{"compound": "BaCaSTe", "space_group": "P21/m", "method": "DFT-HSE06", "calculated band gap [eV]": 2.17}
{"compound": "GaAlMgSe₄", "space_group": "P2", "system": "2/2 superlattice", "method": "DFT-r2SCAN", "remark": "doubtful", "hole mass (harmonic mean over directions) [m_e]": 0.953}